formula & symmetry & system & functional & remark & result & expt. \\
\hline
Mg2Cd3SeTe4 & R3m & +2.4% biaxial strain in the (10-10) plane, other dimensions held & DFT-HSE06 & - & computed minimum vertical band gap 1.316 eV; strain energy 10.49 meV atom⁻¹; ⟨σ$_∥$⟩ (tension positive) 2.000 GPa & - \\
Al$_4$NP$_3$ & P3m1 & - & DFT-HSE06 & - & computed minimum vertical band gap 1.246 eV; harmonic average of the effective mass of holes over crystal directions 0.437 m_0 & - \\
Pb3ZnSe2Te2 & Amm2 & - & HISS & - & computed minimum vertical band gap 1.132 eV; harmonic average of the effective mass of holes over crystal directions 0.573 m_0 & - \\
Zn$_3$S$_2$Te & P3m1 & -1.5% biaxial strain parallel to (0001), zero out-of-plane strain & GLLB-SC & - & computed minimum vertical band gap 0.852 eV & - \\
2H-barium nickel trioxide & P6$_{3}$/mmc, hexagonal & +1% biaxial strain in the (0001) plane & r²SCAN50 & - & computed minimum vertical band gap 6.176 eV & - \\
rhombohedral LaGaO$_3$ & R-3c & +2.4% uniaxial deformation along [1-100] & DFT-PBEsol & - & computed minimum vertical band gap 3.661 eV & unstrained LaGaO3 (orthorhombic perovskite, Pnma): band gap = 4.4 eV \\
Ba$_4$Mg$_2$Sb$_3$As & Cm & - & DFT-PBEsol & - & computed minimum vertical band gap 0.802 eV & - \\
ZrTe & P6$_3$mc & - & DFT-HSE06 & doubtful: the gap is so narrow that the bands may be crossed or inverted & computed minimum vertical band gap 0.390 eV & - \\